According to DFT-PBEsol, Fe7Ni (#47) (-2% (100) biaxial strain) has a calculated band gap of 0.00 eV.
At the DFT (r2SCAN) level, SrPbCl6 (#148) shows an elastic constant C33 of 55.79 GPa, an elastic constant C44 of 8.86 GPa and a Poisson's ratio (Hill average) of 0.265.
According to DFT-PBEsol, Ca5Ir3S12 (P-62m) has a volume of 19.5 Å³/atom.
At the BLYP level, TiC (#194) shows a bulk modulus of 208 GPa. When TiC (cubic, Fm-3m) is measured, the bulk modulus is 242 GPa (polycrystal, 293 K).
According to DFT-PBEsol, Zr2SiC (#194) (fixed Nb2SiC cell) has a density of states within about 0.2 eV of the Fermi level of 0.343 states/eV per atom.
At the hybrid DFT (HSE06) level, ZnGeO3 (R-3c) (on the lattice of ZnSnO3) shows a mean distance to the nearest neighbour of 2.026 Å and a mean distance from the Ge site to its 6 nearest neighbours of 2.030 Å.
At the PBEsol+DMFT level, BaRhBiO6 (P312) shows a largest lasting moment of a d shell in the paramagnet of 1.255 μB and a largest instantaneous moment of a d shell of 1.823 μB.
At the DFT-PBEsol level, In3S4 (Cmmm) (on the lattice of Sc3S4) shows a bulk modulus of 110 GPa.
At the hybrid DFT (HSE06) level, Cd2Al2O5 (#160) shows a density of 5.627 g/cm³, a mean distance to the nearest neighbour of 1.980 Å, a lattice constant a of 3.178 Å, a lattice constant c of 36.32 Å and a mean distance from the Al site to its first shell of neighbours of 1.957 Å.
According to hybrid DFT (HSE06), Re3VS4Te4 (#160) has a density of states within about 0.4 eV of the Fermi level of 0.286 states/eV per atom.
According to DFT (LDA), Cr4Zn2CP (#164) (remark: doubtful: it includes the strain energy of another functional's geometry) has an energy of formation of 0.01 eV/atom.
According to PET-MAD-S 1.6 (machine-learned potential), CsICl6 (#148) has an energy of formation of -0.83 eV/atom.